{"compound": "free-standing (011) slab of polar orthorhombic (Pca21) ZrO2 with 6 cation layers", "system": "polar axis [001], positive face: F⁻ added, negative face: O → F, 1 each per 38 Å²", "method": "r2SCAN+rVV10", "remark": "not checked against measurements", "average bond length of 2-fold coordinated F at the negative polar surface [angstrom]": 2.21, "mean Bader charge on F atoms coordinated to 2 cations on the negatively poled surface [e]": -0.79, "average bond length of 2-fold coordinated O at the negative polar surface [angstrom]": 2.03, "mean Bader charge on O atoms coordinated to 2 cations on the negatively poled surface [e]": -1.27, "average bond length of 3-fold coordinated O at the negative polar surface [angstrom]": 2.12, "mean Bader charge on O atoms coordinated to 3 cations on the negatively poled surface [e]": -1.31}
{"compound": "free-standing (001) slab of polar orthorhombic (Pca21) HfO2 with 8 cation layers", "system": "polar along c, 2 O removed from each face per 26 Å² cell and 2 F added per O removed, polarity labels refer to the as-cut slab", "method": "r2SCAN+rVV10", "remark": "not checked against measurements; the film left that phase as it relaxed, and what it became depends on the search", "mean cation–F bond length for 2-coordinate F on the positively polarized surface [angstrom]": 2.10, "avg. Bader charge of F (CN = 2, +P surface) [e]": -0.74, "mean cation–O bond length for 3-coordinate O on the positively polarized surface [angstrom]": 2.06, "avg. Bader charge of O (CN = 3, +P surface) [e]": -1.28}
{"compound": "m-Hf0.5Zr0.5O2 (-111) slab in vacuum (P21/c, 5 cation layers)", "system": "ordering: alternating Hf/Zr planes, surface substitution: O → 2 F, substitutions per face per cell: 1, cell area: 44 Å²", "method": "r2SCAN+rVV10", "remark": "not checked against measurements", "average metal–fluorine bond distance for F bonded to 2 cations on the side with the lower vacuum level [angstrom]": 2.22, "Bader charge averaged over F sites bound to 2 cations on the face of lower vacuum level [e]": -0.77, "average metal–oxygen bond distance for O bonded to 3 cations on the side with the lower vacuum level [angstrom]": 2.13, "Bader charge averaged over O sites bound to 3 cations on the face of lower vacuum level [e]": -1.30, "average metal–oxygen bond distance for O bonded to 4 cations on the side with the lower vacuum level [angstrom]": 2.18, "Bader charge averaged over O sites bound to 4 cations on the face of lower vacuum level [e]": -1.34}